DFT results

YGaScInN₄ (Pmm2, No. 25)
functional: DFT-PBE
remark: doubtful: the cell and its end members may not have kept one structure
ΔH_mix relative to Y₂ScInN₄ (Pmmm) and Ga₂ScInN₄ (Pmmm): -16.98 meV atom⁻¹